DFT results

formula & space group & case & theory & remark & result \\
\hline
monoclinic ZrO$_{2}$ & - & Y-C pair ($\mathrm{Y_{Zr}}$–$\mathrm{C_{O}}$) & hybrid DFT (HSE06) & - & charge-state transition level (+3/+2) referenced to the VBM 3.01 eV; charge-state transition level (+3/+2) under the CBM 2.20 eV; charge-state transition level (+2/0) referenced to the VBM 3.17 eV; charge-state transition level (+2/0) under the CBM 2.03 eV; charge-state transition level (0/−1) referenced to the VBM 3.32 eV; charge-state transition level (0/−1) under the CBM 1.89 eV \\
melilite-type Ba$_{2}$CuGe$_{2}$O$_{7}$(201) surface & - & outermost layer O, subsurface O, O, O, Ge, Ge and Ba$_{2}$O, from the bulk band edges & DFT (r2SCAN) & - & IP 6.25 eV \\
TlCaSCl & R3m, #160 & - & r2SCAN+rVV10 & - & E above hull 20 meV/atom; cohesive energy of the solid 4.07 eV atom⁻¹; ρ$_{calc}$ 4.72 g/cm³; ΔH$_{f}$ (incl. SOC) -1.796 eV atom⁻¹ \\
YTa3O9 & P21/m & O vacancy, site 2e at 0.1 0.25 0.98 & r2SCAN with HSE06 band edges & further charges may be stable; By its imaginary polar vibration the perfect crystal would distort at 0 K, and these numbers are for the undistorted form & charge-state transition level (+2/+1) referenced to the VBM 4.74 eV; charge-state transition level (+2/+1) under the CBM 0.15 eV \\